compound	case	method	average bond length for the stretching mode [angstrom]
α-cristobalite SiO2(101) with 4.9 single silanols per nm²	band of the O-H stretch of weakly hydrogen-bonded OH bonded to Si (one mode per cell) at the reacting site before the step O-MoCl4* + N2H4 → O-MoCl3(NHNH2)* + HCl (earlier: MoCl5 binds at O-H and loses Cl as HCl), 1.6 nm² cell	rev-vdW-DF2	0.979